r²SCAN+rVV10 gives hexagonal ordered RbZnSb0.5As0.5 (P-6m2) an ε2^inter(0.5 eV) of 0.13, an ε2^inter(0.75 eV) of 0.99, an ε2^inter(1 eV) of 3.1, an ε2^inter(1.25 eV) of 2.3, an ε2^inter(1.5 eV) of 2.4 and an ε2^inter(2 eV) of 5.0.